Calculated properties

[r²SCAN] copper(II) selenate (CuSeO₄) [No. 15], neutral copper vacancy (V(Cu)), 36-site supercell, all Δμ = 0 relative to the elemental phases: defect formation enthalpy ΔH_f = 4.22 eV
[HSE] Cu2ZnSnS4 [I-42m], Se substituting for Sn, 1 in 4 (remark: doubtful: it includes the strain energy of another functional's geometry): ΔE_sub = 3.49 eV
[PET-OMat-S (machine-learned potential)] Mn5Si3 [P63/mcm], Co substituting for Mn (15-fold site), 1 in 20: ΔE_sub = 0.02 eV
[HISS] Ti2GaC [R-3m], neutral Ti-on-Ga antisite, 28-atom cell: density of states N(E) averaged over approximately E_F ± 0.4 eV = 0.398 states/eV per atom
[MEAM (force field)] MnFe4 [I4/mmm]: lowest Γ-point phonon frequency excluding acoustic modes (imaginary reported as negative) = 162.3 cm^-1
[PET-MAD-S 1.6 (machine-learned potential)] (110)-oriented Heusler VRu₂Ga surface, 4.2-Å-thick slab: γ_surf = 2.37 J/m²
[PBE0-1/3] YHBrI [P-6m2]: computed maximum bandgap in the neighbourhood of the Fermi energy = 5.220 eV, computed highest occupied to lowest unoccupied eigenvalue gap = 5.220 eV
[HSE] (100)-oriented SrMgAu₅ surface [No. 119], 10.7-Å-thick slab: computed bandgap energy = 0.00 eV
[GGA-PBEsol] ordered Hf₀.₅Ti₀.₅VSe₄, neutral hafnium on the vanadium site (Hf(V)) in a sheet, calculated in a cell of 36 atoms (remark: doubtful): work function Φ = 5.27 eV
[HSEsol] (100)-oriented ScPtCu surface [No. 107], 8.4-Å-thick slab: computed bandgap energy = 0.00 eV
[r²SCAN] Hf₂RuRh [No. 225], neutral hydrogen interstitial (Hᵢ), calculated in a cell of 32 atoms: largest displacement of a host atom = 0.263 Å
[r²SCAN] (100)-oriented Ti₂NiAl surface [No. 139], 4.1-Å-thick slab: γ_surf = 1.87 J/m²
[MACE-MPA-0+D3(BJ) (machine-learned potential)] CdInSbS [No. 160]: lowest Γ-point phonon frequency excluding acoustic modes (imaginary reported as negative) = 33.62 cm^-1
[MACE-MPA-0 (machine-learned potential)] (100)-oriented LuCuAs₂ surface [No. 129], 7.6-Å-thick slab: γ_surf = 0.94 J/m²
[PET-OMat-S (machine-learned potential)] VRh4Pt4 [I4/mmm], (110) surface, 17.3 Å film: γ_surf = 2.02 J/m²
[GGA-PBEsol] Sc₅NO₅ [No. 12], neutral oxygen vacancy (V(O)) (site 3 of 3), calculated in a cell of 33 atoms: density of states N(E) averaged over approximately E_F ± 0.4 eV = 0.258 states/eV per atom